| formula | space group | theory | result |
|---|---|---|---|
| TlAc2InO6 | P21/c | r2SCAN | electrons per atom (filled shells, In 5p) 0.7; band centre from the valence band top (filled shells, In 5p) -2.72 eV; electrons per atom (filled shells, Ac 6d) 1.1; band centre from the valence band top (filled shells, Ac 6d) -2.30 eV; electrons per atom (filled shells, Ac 5f) 0.4; band centre from the valence band top (filled shells, Ac 5f) -2.04 eV |
| Re₆CsS₈Br₃ | P2₁/c | r2SCAN | electrons per atom (filled shells, Br 4p) 5.4; band centre from the valence band top (filled shells, Br 4p) -2.23 eV |
| C₈H₈N₄O₂ | P-1 | r2SCAN+rVV10 | electrons per atom (filled shells, N 2p) 3.4; band centre from the valence band top (filled shells, N 2p) -5.55 eV |
| rubidium plutonium hafnium sulfide (Rb₄Pu₃HfS₈) | R-3m | r2SCAN+rVV10 | electrons per atom (filled shells, S 3p) 4.8; band centre from the Fermi level (filled shells, S 3p) -3.91 eV |
| Zr-Cu-Ga compound Zr₃Cu₄Ga₂ | C2/m | r2SCAN | electrons per atom (filled shells, Ga 4p) 2.8; band centre from the Fermi level (filled shells, Ga 4p) -2.55 eV |
| C₁₂H₁₂CuN₂O₂S | P-1 | r2SCAN+rVV10 | electrons per atom (filled shells, N 2p) 3.7; band centre from the valence band top (filled shells, N 2p) -4.61 eV; electrons per atom (filled shells, H 1s) 0.7; band centre from the valence band top (filled shells, H 1s) -6.10 eV; electrons per atom (filled shells, Cu 3d) 9.3; band centre from the valence band top (filled shells, Cu 3d) -2.04 eV |
| SrN2 | P42/mnm | r2SCAN | electrons per atom (filled shells, N 2p) 3.8; band centre from the valence band top (filled shells, N 2p) -5.60 eV |
| calcium lanthanum germanide (Ca₃La₂Ge₄) | P2₁/c | r2SCAN | electrons per atom (filled shells, La 5d) 2.1; band centre from the valence band top (filled shells, La 5d) -1.89 eV; electrons per atom (filled shells, La 4f) 0.2; band centre from the valence band top (filled shells, La 4f) -1.09 eV; electrons per atom (filled shells, Ge 4s) 1.5; band centre from the valence band top (filled shells, Ge 4s) -7.86 eV |
| La-Ir-Cu compound La₄IrCu₃ | Pmm2 | r2SCAN | electrons per atom (filled shells, Cu 3d) 9.7; band centre from the Fermi level (filled shells, Cu 3d) -3.22 eV |
| C₂H₂F₅N₃S | P2₁/c | r2SCAN+rVV10 | electrons per atom (filled shells, S 3p) 1.4; band centre from the valence band top (filled shells, S 3p) -9.31 eV; electrons per atom (filled shells, F 2p) 5.3; band centre from the valence band top (filled shells, F 2p) -4.89 eV |
| yttrium nickel platinum silicide (Y₂NiPt₄Si₃) | P-4m2 | r2SCAN | electrons per atom (filled shells, Y 4d) 2.1; band centre from the Fermi level (filled shells, Y 4d) -2.93 eV; electrons per atom (filled shells, Ni 3d) 8.9; band centre from the Fermi level (filled shells, Ni 3d) -1.46 eV; electrons per atom (filled shells, Pt 5d) 9.0; band centre from the Fermi level (filled shells, Pt 5d) -4.40 eV |
| hafnium titanium gold nitride (HfTi₂AuN) | P4/mmm | r2SCAN | electrons per atom (filled shells, Hf 5d) 3.0; band centre from the Fermi level (filled shells, Hf 5d) -2.83 eV; electrons per atom (filled shells, Ti 3d) 2.8; band centre from the Fermi level (filled shells, Ti 3d) -1.97 eV; electrons per atom (filled shells, Au 5d) 9.5; band centre from the Fermi level (filled shells, Au 5d) -5.24 eV |
| clinopyroxene manganese metagermanate | - | r2SCAN+U | electrons per atom (filled shells, Mn 3d) 5.2; band centre from the valence band top (filled shells, Mn 3d) -2.48 eV; electrons per atom (filled shells, Ge 4s) 0.5; band centre from the valence band top (filled shells, Ge 4s) -8.95 eV; electrons per atom (filled shells, Ge 4p) 1.0; band centre from the valence band top (filled shells, Ge 4p) -5.86 eV |
| Ba10Bi4O3 | I4/mmm | r2SCAN+rVV10 | electrons per atom (filled shells, Ba 5p) 5.9; band centre from the Fermi level (filled shells, Ba 5p) -14.78 eV; electrons per atom (filled shells, Bi 6s) 1.8; band centre from the Fermi level (filled shells, Bi 6s) -10.90 eV; electrons per atom (filled shells, Bi 6p) 4.8; band centre from the Fermi level (filled shells, Bi 6p) -2.45 eV |
| Ca2RuIrO6 | C2/m | r2SCAN | electrons per atom (filled shells, Ru 4d) 5.9; band centre from the valence band top (filled shells, Ru 4d) -3.61 eV; electrons per atom (filled shells, Ir 5d) 6.7; band centre from the valence band top (filled shells, Ir 5d) -3.65 eV; electrons per atom (filled shells, O 2p) 5.0; band centre from the valence band top (filled shells, O 2p) -4.26 eV |
| Pd-Cu-Zn compound PdCuZn₂ | Pmmn | r2SCAN | electrons per atom (filled shells, Pd 4d) 9.6; band centre from the Fermi level (filled shells, Pd 4d) -3.49 eV; electrons per atom (filled shells, Cu 3d) 9.8; band centre from the Fermi level (filled shells, Cu 3d) -3.16 eV; electrons per atom (filled shells, Zn 3d) 10; band centre from the Fermi level (filled shells, Zn 3d) -7.64 eV |